First-principles data

formula & symmetry & theory & n-type DOS effective mass [m₀] & effective conduction band density of states (300 K) [cm^-3] & energy difference between the first and second conduction bands [eV] & hole effective mass m_p* [m₀] & valence-band density-of-states effective mass [m₀] & hole effective density of states (Nv) at 300 K [cm^-3] \\
\hline
tetragonal CaF₄Zn & I4₁/a & DFT-r2SCAN & 0.58 & 1.1e+19 & 3.30 & 12 & 22 & 2.5e+21 \\